{"formula": "α-aluminum oxide", "sg": "R-3c", "case": "N in an interstitial position, charge +3, no free-carrier scattering, 1e20 defects/cm³, averaged over directions", "xc": "HSE06 (partly with r2SCAN force constants) + T-matrix and Boltzmann transport", "remark": "the same calculation in r2SCAN missed its lab check on dopants that give free carriers; the defect's scattering is probably a little low", "reduction of the lattice thermal conductivity at 300 K [%]": 28, "added thermal resistivity at 300 K [m K/kW]": 11}